First-principles data

Fe-Pd-Pt compound Fe5Pd6Pt (Immm) by r2SCAN meta-GGA → electrons per atom (filled shells, Fe 3d) 6.5, band centre from the Fermi level (filled shells, Fe 3d) -3.43 eV, electrons per atom (filled shells, Pd 4d) 9.3, band centre from the Fermi level (filled shells, Pd 4d) -3.43 eV, electrons per atom (filled shells, Pt 5d) 9.1, band centre from the Fermi level (filled shells, Pt 5d) -3.34 eV
ZrSiTe4 (Cmc2_1) by r2SCAN+rVV10 → band centre from the valence band top (filled shells, Te 5p) -2.90 eV
thallium technetium chloride (Tl2TcCl6) (P-3m1) by r2SCAN+rVV10 → energy of formation -1.2 eV/atom
barium nickel palladium arsenide (BaNiPdAs2) (I-4m2) by r2SCAN meta-GGA → nearest neighbours (Ni–As) 2.44 Å, nearest neighbours (Pd–As) 2.44 Å, nearest neighbours (Ba–As) 3.50 Å
Li4Be3(PO4)3Cl sodalite by r2SCAN shifted to the HSE06 gap → onset of direct absorption at 10 per μm 9.37 eV, direct absorption at 589 nm 0.00 per μm, efficiency of an ideal solar cell 0.5 μm thick by direct absorption 0.0 %
Ba-Cu-Al compound BaCu5Al2 (Immm) by r2SCAN meta-GGA → quadrupole coupling size (Al) 8.41 MHz, highest NQR line (Al) 2.52 MHz
molybdenum cobalt boride (Mo3CoB3) (Cmcm) by r2SCAN meta-GGA → electrons per atom (filled shells, Mo 4d) 5.1, band centre from the Fermi level (filled shells, Mo 4d) -3.61 eV, electrons per atom (filled shells, Co 3d) 7.8, band centre from the Fermi level (filled shells, Co 3d) -2.33 eV, electrons per atom (filled shells, B 2p) 2.5, band centre from the Fermi level (filled shells, B 2p) -4.94 eV
BaUTe6 (P21/c) by HSE06 hybrid DFT → calculated least direct gap 1.37 eV
Sr2InGaO5 (Cmc21) by r2SCAN shifted to the HSE06 gap → refractive index at long wavelengths 1.91, electronic permittivity 3.64, refractive index at 589 nm 1.94, birefringence at long wavelengths 0.046, birefringence at 589 nm 0.048, Abbe number 33
BaAu2GeSeS3 (P1) by r2SCAN+rVV10 → shear modulus 11.7 GPa, Young's modulus 31.6 GPa, Poisson ratio 0.35, density 6.37 g/cm³, hydrostatic bulk modulus 34.4 GPa, universal anisotropy index 1.9
Mg4InSn4 (I4/m) by r2SCAN meta-GGA → energy of formation 0.0 eV/atom
ZrTiCSe (P-3m1) by r2SCAN meta-GGA → permittivity at 633 nm (ε1) 1.7, permittivity at 633 nm (ε2) 12